## low-density amorphous InGaZnO₄ (5.24 g/cm³), Zn atom (bonded to 4 O; 2.44 Å from the defect) at interstitial H (charge -1; as a hydroxyl; nearest metals Zn at 2.4 Å, In at 2.6 Å, In at 3.0 Å, Ga at 3.2 Å and Ga at 3.2 Å)
HSE06 on r²SCAN geometries results
remark: such values missed their lab check; a learned potential made the glass; metals trap two of the electrons, and in HSE06 such forms are almost never as stable as charge +1; includes a lasting rearrangement of the glass
quadrupole coupling C_Q of ⁶⁷Zn: -25.6 MHz

## amorphous InGaZnO_x (In/Ga/Zn molar ratio 1/1/4), Zn atom (bonded to 4 O at 1.94 to 2.08 Å), sample 4, generated by quenching, no defect introduced
r²SCAN with semicore states results
remark: such values missed their lab check; a learned potential made the glass
quadrupole coupling C_Q of ⁶⁷Zn: -13.3 MHz

## amorphous InGaZnO_x (In/Ga/Zn molar ratio 5/1/6), Zn atom (bonded to 5 O at 1.96 to 2.19 Å), sample 2, generated by quenching, no defect introduced
LAK on r²SCAN geometries results
remark: such values missed their lab check; a learned potential made the glass
quadrupole coupling C_Q of ⁶⁷Zn: -19.0 MHz

## amorphous InZnO_x (In/Zn = 1/3), Zn atom (bonded to 4 O; 3.65 Å from the defect) at interstitial H (charge +1; as a hydroxyl; nearest metals Zn at 2.5 Å, Zn at 2.5 Å, Zn at 2.5 Å, Zn at 2.6 Å and Zn at 2.7 Å)
r²SCAN results
remark: such values missed their lab check; a learned potential made the glass
quadrupole coupling C_Q of ⁶⁷Zn: -12.8 MHz
field-gradient asymmetry η: 0.84

## amorphous InGaZnO_x (In/Ga/Zn molar ratio 1/2/1), Zn atom (bonded to 4 O; to 5 O without the defect; 2.77 Å from the defect) at interstitial H (charge +1; as a hydroxyl; nearest metals Zn at 2.3 Å, Ga at 2.5 Å, In at 2.7 Å, Zn at 2.8 Å and Ga at 3.0 Å)
r²SCAN results
remark: such values missed their lab check; a learned potential made the glass; includes a lasting rearrangement of the glass
quadrupole coupling C_Q of ⁶⁷Zn: 34.1 MHz
field-gradient asymmetry η: 0.39